{"formula": "HI on Ru(0001) with 11.8 preadsorbed O atoms per nm²", "case": "slab area 1.02 × 10⁻¹⁴ cm² per cell", "xc": "RPBE//rev-vdW-DF2", "remark": "the same calculation in rev-vdW-DF2 missed its lab check on clean surfaces; an adsorbed state may be short-lived", "adsorption energy relative to that on the clean surface (positive = destabilized) [eV]": 0.38}